According to DD-r2SCANH with spin-orbit coupling, NaLiZnSe2 (Amm2) has an excess of the least direct gap over the band gap by DD-r2SCANH of 0.02 eV.